According to HISS, a single N-for-O substitution in amorphous-phase InGaZnO4 (O site with Ga, Zn and In neighbors at 1.82, 2.01 and 2.11 Å in the pristine host, Fermi level at the CBM, relative to ½N2 and ½O2) (remark: a learned potential made the glass; not checked against measurements, and a related check on crystals missed; a single hole may be bound too weakly; one site in one model) has a formation energy (charge 0) of 4.75 eV.
According to RPBE//rev-vdW-DF2, cyclo[CH(O)CH2CH2CHCHCH2CH2CH]* on Ru(0001) (remark: the same calculation in rev-vdW-DF2 missed its lab check) has a formation energy (against H2O(g), CH4(g) and H2(g)) of 9.89 eV.
According to RPBE//rev-vdW-DF2, cyclo[CCHCH(O)CHCHCH]* on Mo(110) (remark: the same calculation in rev-vdW-DF2 missed its lab check; some starts fell apart, so it may be short-lived) has a formation energy (against H2O(g), CH4(g) and H2(g)) of 6.89 eV.
At the optB88-vdW//rev-vdW-DF2 level, CCHCHCHCCHCHC* on Rh(111) (remark: the same calculation in rev-vdW-DF2 missed its lab check) shows a formation energy (against CH4(g) and H2(g)) of 7.66 eV.
According to RPBE//rev-vdW-DF2, CHC adsorbed on Ir(111) with a precoverage of 4.8 CH3C nm⁻² (slab area 1.03 × 10⁻¹⁴ cm² per cell) (remark: the same calculation in rev-vdW-DF2 missed its lab check on clean surfaces) has a formation energy (against CH4(g) and H2(g)) of 3.84 eV and a change in adsorption energy from the clean surface (positive if weaker) of 0.63 eV.